Computed values

In the lab, InS (orthorhombic, Pnnm) shows a density of 5.2 g/cm³ (298 K). With r2SCAN+rVV10, we obtain for InS in P63/mmc an energy above the convex hull of 13 meV per atom, a cohesive energy per atom of 3.55 eV/atom and a D<sub>calc</sub> of 4.61 g/cm3.